Computed values

one hafnium atom on an unsupported 1H-NbS2 monolayer with a pair of sulfur vacancies stacked directly above one another in the two faces, at its landing site by rev-vdW-DF2 (remark: the same calculation in r2SCAN+rVV10 missed its lab check) → out-of-plane distance from the centre plane of the sheet 2.16 Å
one Y atom on free-standing monolayer 1H-MoSe2 with two neighbouring empty Se columns, at its deepest site by r²SCAN+rVV10 → out-of-plane distance from the centre plane of the sheet 2.39 Å, Y Bader charge 1.73 e, Y magnetic moment (Hirshfeld) 0.01 Bohr magnetons, spin moment of the whole cell (N↑ − N↓) 1 Bohr magnetons, minimum Y–Se distance 2.71 Å, minimum Y–Mo distance 2.90 Å